{"formula": "Sr₂CoReO₆", "sg": "P2₁/c", "case": "Cl incorporated on the O sublattice (site 1 of 3), substituted fraction x = 1/24", "xc": "DFT (r2SCAN)", "remark": "not the ground state; doubtful", "ΔE_sub [eV]": 2.82}
{"formula": "Co2Si-type Pd₂Sn", "case": "Mg incorporated on the Sn sublattice, substituted fraction x = 1/8", "xc": "PET-MAD-S 1.6 (machine-learned potential)", "ΔE_sub [eV]": -0.44}
{"formula": "Zr₄Ag", "sg": "I4/mmm", "case": "Au incorporated on the Ag sublattice, substituted fraction x = 1/5", "xc": "OFR2", "remark": "doubtful: it includes the strain energy of another functional's geometry", "ΔE_sub [eV]": -1.03}
{"formula": "Hf3Ge2", "sg": "P4/mbm", "case": "Na substituting for Hf (4-fold site), 1 in 18", "xc": "rev-vdW-DF2", "remark": "doubtful: it includes the strain energy of another functional's geometry", "ΔE_sub [eV]": 2.19}
{"formula": "MgCd4SeTe4", "sg": "Cm", "case": "P substituting for Te (site 3 of 4), 1 in 12", "xc": "DFT (r2SCAN)", "ΔE_sub [eV]": 2.05}
{"formula": "RhAl₃", "sg": "P6₃/mmc", "case": "Si incorporated on the Al sublattice (3-fold site), substituted fraction x = 1/24", "xc": "AM05", "remark": "doubtful: it includes the strain energy of another functional's geometry", "ΔE_sub [eV]": 0.54}
{"formula": "Th₂Fe₁₇H₃", "sg": "R3̄m", "case": "Hf incorporated on the Th sublattice, substituted fraction x = 1/4", "xc": "DFT (PBEsol)", "ΔE_sub [eV]": 0.11}
{"formula": "CdC₄N₂H₄Cl₂", "sg": "C2/m", "case": "Br incorporated on the Cl sublattice, substituted fraction x = 1/4", "xc": "hybrid DFT (HSE06)", "ΔE_sub [eV]": 0.29}
{"formula": "ordered In₀.₃₇₅Ga₀.₆₂₅Se₀.₆₂₅S₀.₃₇₅", "sg": "P3m1", "case": "P incorporated on the Se sublattice (site 5 of 5), substituted fraction x = 1/15", "xc": "DFT (LDA)", "remark": "doubtful: it includes the strain energy of another functional's geometry", "ΔE_sub [eV]": 1.84}
{"formula": "WAl₄", "sg": "Cm", "case": "In incorporated on the Al sublattice (site 2 of 7), substituted fraction x = 1/24", "xc": "optB88-vdW", "remark": "doubtful: it includes the strain energy of another functional's geometry", "ΔE_sub [eV]": 1.22}
{"formula": "Mg₃Rh₃In", "sg": "R3̄m", "case": "Ir incorporated on the Rh sublattice, substituted fraction x = 1/12", "xc": "DFT (PBEsol)", "ΔE_sub [eV]": 0.47}
{"formula": "TaRuPd2", "sg": "P4/mmm", "case": "Hf substituting for Ta, 1 in 8", "xc": "hybrid DFT (HSE06)", "remark": "doubtful: it includes the strain energy of another functional's geometry", "ΔE_sub [eV]": -0.92}